First-principles data

We ran PBE on PbGe2Se3 in P-3m1 and found that its unit-cell edge length a is 4.122 angstrom, its lattice parameter c is 10.20 angstrom, its ρ is 6.519 g/cm^3, its average distance from each atom to its closest neighbor is 2.890 angstrom, its minimum distance from Se to its nearest neighbors is 2.853 angstrom and its distance from selenium to the furthest atom in its first coordination sphere is 3.072 angstrom.
When L11 PtCu (-1% uniaxial strain along [0001]) is calculated with PBE, the unit-cell edge length a is 2.748 angstrom, the lattice parameter c is 12.83 angstrom, the ρ is 15.37 g/cm^3, the average distance from each atom to its closest neighbor is 2.662 angstrom, the minimum distance from Cu to its nearest neighbors is 2.662 angstrom and the distance from copper to the furthest atom in its first coordination sphere is 2.748 angstrom. Experimentally, unstrained PtCu (hongshiite, R-3m) has a density of 15.63 g/cm³. Experimentally, unstrained PtCu (L1_1 (rhombohedral, ordered), R-3m) has a = 2.7, c = 12.9 Å.
When CeZrNi4 in F-43m (+3% uniaxial strain along [111]) is calculated with PBEsol, the unit-cell edge length a is 7.009 angstrom, the ρ is 8.998 g/cm^3, the average distance from each atom to its closest neighbor is 2.594 angstrom, the minimum distance from Ce to its nearest neighbors is 2.874 angstrom, the distance from cerium to the furthest atom in its first coordination sphere is 3.070 angstrom and the ⟨ε⊥⟩ is -0.844 %.
When Na3Cu5O4 in Cm (-2.4% biaxial strain in the (001) plane) is calculated with PBEsol, the unit-cell edge length a is 5.590 angstrom, the lattice parameter b is 5.897 angstrom, the lattice parameter c is 9.806 angstrom, the ρ is 4.650 g/cm^3, the average distance from each atom to its closest neighbor is 1.934 angstrom and the minimum distance from O to its nearest neighbors is 1.779 angstrom.